First-principles data

According to HSE06, Os(Hf) in monoclinic HfO2 (total magnetization (μB): 2 for q = +2, 3 for q = +1) (remark: a lower electronic state was found; the carrier changes its orbital on the way; the host also self-traps holes; such barriers missed their lab check, and real ones can be far lower) has a non-radiative hole-capture barrier by Marcus theory, starting from charge state +1 of 0.01 eV.

According to r²SCAN on r²SCAN+rVV10 geometries, the reaction S-S + HF → S-F + H-S of one molecule with one S-S bond in amorphous GeS2 (lowest found in a search over such bonds) (remark: barely checked against measurements; a learned potential made the glass; probably about 0.2 eV too low, to judge by coupled cluster on molecules) has a TS energy (relative to the isolated molecule and bare glass) of 1.96 eV.